Calculated properties

Task: estimate the vdW-DF3-opt1 result for MgBeZn2Te4 in #6 (remark: doubtful: it includes the strain energy of another functional's geometry).
Answer: enthalpy of mixing ΔH_mix from the Pmn21 end members BeZnTe2 and MgZnTe2 16.14 meV atom⁻¹